Calculated properties

r2SCAN predicts that an O atom (bonded to 2 Ga and 1 Zn; 2.91 Å from the defect) at interstitial H (charge -1; as H on metal; nearest metals Zn at 1.6 Å, Zn at 1.7 Å, Zn at 2.8 Å, Zn at 3.1 Å and Zn at 3.2 Å) in amorphous Ga-Zn oxide (Ga:Zn = 1:5) (remark: not checked against measurements; a learned potential made the glass; usually not the lowest form at this charge; includes a lasting rearrangement of the glass; without the cell's charged background, about 0.2 eV higher per unit of positive charge; with the core hole its sign may differ) has an initial-state chemical shift of the O 1s binding energy from its mean in the defect-free film of -0.09 eV and an O 1s BE shift (initial state only, same atom, defective minus pristine) of 0.09 eV.